HSE12 gives hexagonal ZrCo2Sb (P63/mmc, No. 194) a N(E) within ~0.2 eV of EF of 0.362 states/eV per atom.